We ran EV93 on the (100) surface of CaAuZn3 [I4mm] (4.1 Å film) (remark: doubtful) and found that its density of states within about 0.2 eV of the Fermi level is 0.511 states/eV per atom.

We ran vdW-DF2 on IrLa2NaO6 [P21/c, monoclinic] and found that its largest spin moment on one atom is 1.064 μB.

We ran r²SCAN on Ca2F2S [P-3m1, trigonal] and found that its lattice constant a is 3.916 Å, its lattice constant c is 6.498 Å, its density is 2.890 g/cm³, its mean distance to the nearest neighbour is 2.434 Å and its shortest distance between two atoms is 2.339 Å.

When a neutral Zr-on-Mg antisite in MgZr3N [Pmmm] (30-atom cell) is calculated with r²SCAN, the mean outward shift of the defect site's first shell of neighbours is 0.009 Å and the largest shift of a host atom is 0.117 Å.

We ran PET-MAD-S 1.6 (machine-learned potential) on Zr2AuB2 [Cmmm] and found that its bulk modulus is 152 GPa.

When a (1 0 0)-oriented surface of B4HfTi [I-4m2, tetragonal] (film thickness 8.0 Å) is calculated with r²SCAN, the work function is 4.67 eV.

When the neutral V(Fe) defect in CrFe4Rh [F-43m, cubic] (24 atoms per supercell) is calculated with HLE17, the density of states within about 0.4 eV of the Fermi level is 0.867 states/eV per atom, the spin polarisation near the Fermi level is -27.07 %, the net spin moment of the cell is 60.64 μB and the largest spin moment on one atom is 3.809 μB.

When Ni8Pt [I4/mmm, tetragonal] is calculated with PET-OMat-S (machine-learned potential), the bulk modulus is 206 GPa.

When Fe2KSe3 [Cmcm, orthorhombic] is calculated with HSE12, the net magnetic moment is 1.03 μB/atom.

When the Pb(Mg) defect in CuGa2LaMg [I-4m2, tetragonal] (1 in every 5 substituted) is calculated with HSE12s, the density of states within about 0.4 eV of the Fermi level is 0.343 states/eV per atom.

When C40 VSi2 [P6422] is calculated with PBEsol+DMFT, the largest lasting moment of a d shell in the paramagnet is 0.229 μB, the largest instantaneous moment of a d shell is 1.831 μB and the mass enhancement of the quasiparticles is 1.217.

We ran HSE12 on a (0 0 1)-oriented surface of IrNi2 [I4/mmm, tetragonal] (film thickness 15.4 Å) and found that its density of states within about 0.2 eV of the Fermi level is 0.780 states/eV per atom.